Computed values

crystal & space group & theory & modulus of rigidity [GPa] & Young's modulus (Y) [GPa] & Poisson's ratio & ρ_calc [g/cm³] & bulk modulus B [GPa] & universal elastic anisotropy index \\
\hline
Cu2ZnIn2S5 & Cm & DFT-r2SCAN & 28.5 & 75.7 & 0.33 & 4.63 & 74.0 & 1.0 \\
LiGdPdSn & F-43m & DFT-r2SCAN & 47.8 & 121 & 0.27 & 8.39 & 86.7 & 0.39 \\